{"compound": "monoclinic molybdenum tetraphosphide", "space_group": "C2/c, no. 15", "system": "(010)-oriented surface, 11.1 Å thin film", "method": "GGA-PBE", "D(E) averaged from about 0.2 eV below to about 0.2 eV above E_F [states/eV per atom]": 0.500}
{"compound": "monoclinic Hf2SiGeO8", "space_group": "Cm, no. 8", "method": "MACE-MPA-0+D3(BJ) (machine-learned potential)", "remark": "doubtful: the cell and its end members may not have kept one structure", "alloy formation enthalpy from the Ima2 parent compounds HfSiO4 and HfGeO4 [meV atom⁻¹]": 1.235}
{"compound": "Zr2Ti2S5Se3", "system": "freestanding sheet", "method": "GGA-PBE", "WF [eV]": 5.53}
{"compound": "hcp hafnium", "space_group": "P6_3/mmc, no. 194", "system": "(10-10)-oriented surface, 13.9 Å thin film", "method": "r²SCAN", "remark": "doubtful: it includes the strain energy of another functional's geometry", "surface energy [J m-2]": 2.09}
{"compound": "cubic Si4GeC3", "space_group": "P-43m, no. 215", "system": "Ge-site B, 1 out of 4", "method": "LDA", "remark": "doubtful", "D(E) averaged from about 0.4 eV below to about 0.4 eV above E_F [states/eV per atom]": 0.172}
{"compound": "Cu6Te2SSe3", "space_group": "P3m1", "method": "PBE+D3(BJ)", "calculated E_g [eV]": 0.00}
{"compound": "rhombohedral strontium nitride iodide", "space_group": "R-3m, no. 166", "system": "(11-20)-oriented surface, 4.0 Å thin film", "method": "GGA-PBEsol", "⟨d_NN⟩ [Å]": 2.614, "z_max − z_min of the slab's atomic positions [Å]": 2.826, "min. internuclear distance [Å]": 2.357}
{"compound": "rutile iridium oxide", "system": "(001)-oriented surface, 7.9 Å thin film", "method": "SevenNet-0 (machine-learned potential)", "surface energy [J m-2]": 1.65}
{"compound": "orthorhombic CrTiHfN3", "space_group": "Imm2, no. 44", "method": "MACE-MPA-0 (machine-learned potential)", "cell volume per atom [Å^3/atom]": 10.0}
{"compound": "InGa2N3", "space_group": "Cmc21", "system": "(100) surface, 5.0 Å film", "method": "PET-OMAD-S (machine-learned potential)", "surface energy [J m-2]": 1.75}
{"compound": "rhombohedral GeBi2Te4", "space_group": "R-3m, no. 166", "method": "rev-vdW-DF2", "calculated E_g [eV]": 0.51, "observed": "band gap = 0.18 eV"}
{"compound": "trigonal Hg3Zn2CdS3Se3", "space_group": "P31m, no. 157", "system": "(10-10)-oriented surface, 18.5 Å thin film", "method": "r²SCAN", "⟨d_NN⟩ [Å]": 2.431, "z_max − z_min of the slab's atomic positions [Å]": 17.03, "min. internuclear distance [Å]": 2.246}
{"compound": "CrBr3", "space_group": "R-3", "system": "sheet, 1 layer", "method": "r2SCAN+rVV10", "valence band maximum below the vacuum level [eV]": 6.97}
{"compound": "LiBiO3", "space_group": "R-3", "method": "PBEsol+D3(BJ)", "remark": "doubtful: it includes the strain energy of another functional's geometry", "E_form [eV atom⁻¹]": -1.33}
{"compound": "tetragonal aluminum antimonide", "space_group": "I-4m2, no. 119", "system": "(100)-oriented surface, 5.5 Å thin film", "method": "LDA", "D(E) averaged from about 0.2 eV below to about 0.2 eV above E_F [states/eV per atom]": 0.321}
{"compound": "monoclinic ordered GaTe0.5Se0.5", "space_group": "Cm, no. 8", "method": "LDA", "conduction-band effective mass [m0]": 0.17}